First-principles data

With r²SCAN+rVV10, we obtain for an interstitial atom of Si sitting inside the free-standing MoSi2N4 monolayer (remark: such values missed their lab check) a (+/2+) CTL above the VBM of -0.59 eV, a (+/2+) CTL below the CBM of 2.50 eV and a (+2/+1) charge transition level relative to the vacuum level of -6.07 eV. With DD-RSH-CAM, we obtain for Ta on Al's site in alpha-AlF3 (R-3c) (remark: spin-orbit coupling matters here, and is left out; less sure for a partly filled d or f shell; the host's gap may be too wide) a (2−/−) CTL above the VBM of 13.43 eV and a (2−/−) CTL below the CBM of 2.08 eV. Calculations on Si substituting for B in free-standing single-layer h-BN with HSE06 (remark: such values missed their lab check) yield a (0/+) CTL above the VBM of 1.64 eV, a (+1/0) charge transition level relative to the vacuum level of -4.93 eV, a (−/0) CTL above the VBM of 4.39 eV and a (0/-1) charge transition level relative to the vacuum level of -2.18 eV. Calculations on Ta on W's site in free-standing monolayer 2H-WTe2 with HSE06 (remark: such values missed their lab check) yield a (−/0) CTL above the VBM of 0.44 eV, a (−/0) CTL below the CBM of 1.08 eV and a (0/-1) charge transition level relative to the vacuum level of -4.55 eV. Calculations on interstitial Cu in ZrO2 (Pca21) with HSE06 (remark: a lower state may be missing; the carriers may be the host's own; less sure for a partly filled d or f shell; the host's gap may be too narrow; this method missed its lab check) yield a (2+/3+) CTL above the VBM of 0.48 eV, a (2+/3+) CTL below the CBM of 5.05 eV, a (+/2+) CTL above the VBM of 2.16 eV, a (+/2+) CTL below the CBM of 3.37 eV, a (−/+) CTL above the VBM of 4.54 eV and a (−/+) CTL below the CBM of 0.99 eV. With HSE06, we obtain for interstitial B in hexagonal CdSe (remark: a lower state may be missing; spin-orbit coupling matters here, and is left out; this method missed its lab check) a (+/3+) CTL above the VBM of 1.09 eV and a (+/3+) CTL below the CBM of 0.49 eV. Calculations on substrate-free 1L-GaSe with one adsorbed H atom with dielectric-dependent range-separated hybrid r²SCAN (remark: the same atoms are lower as another defect; such values missed their lab check) yield a (−/+) CTL above the VBM of 2.24 eV, a (−/+) CTL below the CBM of 1.50 eV and a (+1/-1) charge transition level relative to the vacuum level of -4.55 eV. Calculations on interstitial Si in α-GeTe (R3m) with G0W0@r²SCAN + r²SCAN+rVV10 relaxation energies (remark: a lower state may be missing; spin-orbit coupling matters here, and is left out; a charge may not be stable; the guest may have taken a host atom's site; not converged with the cell's size; not checked against measurements) yield a (+/2+) CTL above the VBM of 0.32 eV. With DD-RSH-CAM, we obtain for interstitial N in bixbyite In2O3 (remark: a lower state may be missing; a charge may not be stable; the host's gap may be too wide; this method missed its lab check) a (+/2+) CTL above the VBM of 2.96 eV, a (+/2+) CTL below the CBM of 0.72 eV, a (0/+) CTL above the VBM of 3.18 eV and a (0/+) CTL below the CBM of 0.50 eV. With DD-RSH-CAM, we obtain for a substitutional Li impurity at the Sr site in cubic SrTiO3 (Pm-3m) (remark: this method missed its lab check) a (−/+) CTL above the VBM of 1.17 eV and a (−/+) CTL below the CBM of 3.09 eV. Calculations on Pd on Si's site in alpha-Si3N4 (P31c) (on the 6c site with 4 N neighbours at a mean 1.74 Å) with G0W0@r²SCAN + r²SCAN relaxation energies (remark: less sure for a partly filled d or f shell; an unsure finite-size correction; a charge may not be stable; the host's gap may be too narrow; not converged with the cell's size; not checked against measurements) yield a (4−/3−) CTL above the VBM of 4.96 eV. Calculations on a vacancy of Si in Si2N2O (Cmc21) (net spin 0 μB at charge -2 and 1 μB at charge -3, in a metastable form at charge -2) with DD-r²SCAN yield a (3−/2−) CTL above the VBM of 4.07 eV and a (3−/2−) CTL below the CBM of 3.97 eV.